Calculated properties

HgAl2 (Fm-3m)
functional: r²SCAN
remark: without LO-TO splitting
highest optical phonon frequency at Γ: 227 1/cm

Cd$_4$SnS$_5$ (No. 139)
functional: PET-OMAD-S (machine-learned potential)
remark: without LO-TO splitting
highest optical phonon frequency at Γ: 262 1/cm

In2AlGaS6 (P1)
functional: GGA-PBEsol
calculated min. direct gap: 1.602 eV

Cd$_3$Zn$_2$Se$_2$Te$_3$ (No. 44), (010) biaxial strain, ε = -1%
functional: HLE16
calculated band gap: 1.53 eV

WTaGe$_2$Si$_2$ (No. 38)
functional: LDA
E$_f$: -0.29 eV per atom

CaAg$_2$Te$_2$ (No. 164)
functional: LDA
atomic volume: 25.3 Å³/atom

Y$_2$ZnGa (No. 123)
functional: MACE-MPA-0 (machine-learned potential)
lowest q = 0 optical phonon frequency ν$_{opt}$ (minus sign if imaginary): 96.02 1/cm

Ag$_3$Al (No. 44)
functional: WC
density of states within about 0.2 eV of the Fermi energy: 0.273 states/eV per atom
average v$_F$: 10.33 10⁵ m/s

GaAl$_2$BN$_4$ (No. 82), (001) biaxial strain, ε = -1%
functional: DD-RSH-CAM
calculated band gap: 5.08 eV

CoNi$_3$Ga$_4$Ge$_4$ (No. 121), under uniaxial strain of -3.6% in the [110] direction, other dimensions fixed
functional: HSE
calculated band gap: 0.00 eV

CaYSn2 (Amm2)
functional: r²SCAN
atomic volume: 28.6 Å³/atom

NiAs-type MgSe (P63/mmc), -0.75% biaxial strain in the (0001) plane
functional: HSE12
atomic volume: 20.0 Å³/atom

InGaN$_2$ (No. 156), uniaxially strained by -2% along [0001]
functional: HSE
atomic volume: 13.3 Å³/atom

AgAs$_2$F$_{12}$ (No. 2)
functional: rVV10
bulk elastic modulus: 19 GPa

vacancy-ordered double perovskite Rb$_2$SnCl$_6$
functional: r²SCAN+SOC
E$_f$: -1.76 eV per atom
experimental value: formation enthalpy = -1529 kJ/mol (single crystal, 298 K)

La$_3$FeSb (No. 99)
functional: HSEsol
density of states within about 0.2 eV of the Fermi energy: 0.652 states/eV per atom

Ca$_2$ZnGa (No. 225)
functional: vdW-DF3-opt1
atomic volume: 23.3 Å³/atom

Pt$_7$Ni (No. 225), (001) biaxial strain, ε = +1%
functional: r²SCAN+rVV10
density of states within about 0.2 eV of the Fermi energy: 1.393 states/eV per atom
spin polarization around the Fermi energy: -30.98 %
maximum spin magnetic moment on a single atom: 1.132 Bohr magnetons
strain energy E$_s$: 2.513 meV atom⁻¹
average in-plane normal stress (+ tensile, − compressive): 2.692 GPa

PtAgIn6 (P-6m2)
functional: PET-OMAD-S (machine-learned potential)
atomic volume: 22.8 Å³/atom

AlGa$_3$AsSb$_3$ (No. 25)
functional: PET-MAD-S 1.6 (machine-learned potential)
bulk elastic modulus: 54 GPa

Ba$_4$P$_2$IBr (No. 10)
functional: PBEsol+SOC
calculated band gap: 1.05 eV

Mo$_2$Ru$_3$RhSi$_2$ (No. 107)
functional: PET-OMat-S (machine-learned potential)
E$_f$: -0.40 eV per atom

LiZrPdAl (F-43m)
functional: GGA-PBEsol
remark: doubtful
low-frequency dielectric constant: 28.9

GeBi2S4 (R-3m)
functional: r²SCAN+rVV10
atomic volume: 24.3 Å³/atom

KCdP (No. 194)
functional: GGA-PBEsol
elastic constant C$_{13}$: 10.86 GPa
elastic constant C$_{33}$: 32.45 GPa
elastic constant C$_{44}$: 14.97 GPa
VRH Poisson's ratio: 0.231
longitudinal acoustic velocity (polycrystalline average): 4.097 km/s
shear sound speed (polycrystalline): 2.424 km/s

HgPb$_3$S$_2$Se$_2$ (No. 25)
functional: PET-OMAD-S (machine-learned potential)
polycrystalline shear modulus in the Voigt-Reuss-Hill approximation: 19.82 GPa
aggregate Young's modulus Y (VRH): 53.04 GPa
VRH Poisson's ratio: 0.338
longitudinal acoustic velocity (polycrystalline average): 3.096 km/s
shear sound speed (polycrystalline): 1.531 km/s
Θ$_D$ (elastic): 173.5 K

Ga$_2$AlN$_2$As (No. 8)
functional: HISS+SOC
atomic volume: 13.9 Å³/atom

Cd4SSe2Te (Cm)
functional: r²SCAN
atomic volume: 29.4 Å³/atom

K$_2$PtSe$_2$ (No. 71), +1.5% [100]/[010] shear strain
functional: r²SCAN
low-frequency dielectric constant: 9.0

CsRb$_2$Au$_3$Sb$_2$ (No. 166)
functional: LDA
calculated min. direct gap: 0.836 eV

BaHfAs2 (P63/mmc)
functional: r²SCAN
lowest q = 0 optical phonon frequency ν$_{opt}$ (minus sign if imaginary): 47.34 1/cm

ScNaSe2 (R3m)
functional: HLE17
calculated band gap: 1.76 eV